Calculated properties

We ran DFT-r2SCAN on a (100) slab of BaSrMg2Bi4 (I4mm) (film 11.6 angstroms in thickness) and found that its surface formation energy is 0.63 J/m^2.
We ran DFT-PBEsol on Lu4Sc2IrO12 (P1) and found that its formation energy per atom is -3.01 eV atom⁻¹.
When a neutral Zn antisite on the Al site (ZnAl) (6-fold site) in Y3Zn2Al7 (R-3m) (relative to the pure elements, supercell of 48 atoms) is calculated with r2SCAN+SOC, the formation enthalpy is -0.03 eV.
As measured, Al2O3 (C2/m) has a band gap of 7.4 eV (θ). We ran DFT-HSE06 on theta-alumina and found that its calculated widest band gap in the vicinity of the Fermi level is 6.594 eV and its calculated highest occupied to lowest unoccupied eigenvalue gap is 6.594 eV.
When the neutral B interstitial (B_i) in ZrCoCu2 (I4/mmm) (relative to the pure elements, supercell of 36 atoms) is calculated with PET-OMat-S (machine-learned potential), the formation enthalpy is 0.63 eV.
When the (001) surface of Ru2Rh3Pt4 (C2/m) (11.6 Å film) is calculated with HISS, the calculated energy gap is 0.00 eV.
When the (10-10) surface of Pd5AgSn3 (P63/mcm) (13.7 Å film) is calculated with r2SCAN+rVV10, the surface formation energy is 1.27 J/m^2.
When a (110) slab of Y2AuP2O (C2/m) (film 3.8 angstroms in thickness) is calculated with DFT-HSE06, the CBM depth below vacuum is 4.22 eV.
We ran DFT-r2SCAN on Cl substituting for F in K4H3F (Pm-3m) (1 in 4) and found that its a is 5.629 Å, its ⟨d⟩ from the doped site to its 6 NNs is 3.021 Å and its lattice volume change on a per-atom basis is 5.324 %.
When a (11-20) slab of SnZrBr6 (R-3) (film 13.6 angstroms in thickness) is calculated with rMS-RPBEl (remark: doubtful: the cells may differ in a second way, such as a distortion that only some of them made, so their differences needn't come from the stated change), the ionization potential (IP) is 6.79 eV.
We ran DFT-HSE06 on a (11-20) slab of HfTiAsP (P-3m1) (film 5.4 angstroms in thickness) (remark: doubtful: it includes the strain energy of another functional's geometry) and found that its surface formation energy is 1.75 J/m^2.
We ran HISS on a (11-20) slab of Mg2Pb2SnS5 (R3m) (film 7.9 angstroms in thickness) (remark: doubtful: the cells may differ in a second way, such as a distortion that only some of them made, so their differences needn't come from the stated change) and found that its CBM depth below vacuum is 2.93 eV.
We ran PBEsol+DMFT on the neutral Fe vacancy (VFe) (next to 8 Fe) in Fe6AlSn (P4/mmm) (supercell of 32 atoms) and found that its largest long-lived d-shell local moment in the paramagnetic state is 2.388 μB and its largest instantaneous d-shell magnetic moment is 2.641 μB.
When a (100) slab of YNbN2 (Pnma) (film 14.0 angstroms in thickness) is calculated with DFT-HSE06 (remark: doubtful: this k-mesh is coarse for a metal), the vacuum work function is 3.86 eV.
When Ba4SnGe3O12 (P1) is calculated with DFT (LDA) (remark: doubtful: it includes the strain energy of another functional's geometry), the formation energy per atom is -2.60 eV atom⁻¹.
We ran r2SCAN+rVV10 on V12MnAl3 (Pmmm) and found that its near-Fermi-level density of states (DOS, window half-width ≈ 0.4 eV) is 1.077 states/eV per atom.